Calculated properties

Compound	Symmetry	System	Functional	Result
C$_{3}$N$_{5}$Ta$_{3}$W$_{5}$	Pm	neutral vacant carbon site (Va$_{\mathrm{C}}$) (next to 3 Ta and 2 W), supercell size: 32 atoms	DFT (PBEsol)	DOS within ~0.4 eV of E$_{F}$ 0.426 states/eV per atom
BiCaMg	-	(100)-cut slab, ≈9-Å-thick layer with the outermost Ca substituted by Ba, indices in the ordered crystal's lattice basis	DFT (r2SCAN)	DOS within ~0.2 eV of E$_{F}$ 0.442 states/eV per atom
Au$_{2}$Mg$_{3}$Zn$_{4}$	C2/m	lithium at the zinc position (Li$_{\mathrm{Zn}}$) (next to 2 Au, 6 Mg and 2 Zn), site fraction 1/16	MACE-MPA-0 (machine-learned potential)	energy of substitution -0.20 eV
GePPd$_{2}$Sr	I4mm	lithium at the palladium position (Li$_{\mathrm{Pd}}$), site fraction 1/10	DFT (PBEsol)	DOS within ~0.4 eV of E$_{F}$ 0.440 states/eV per atom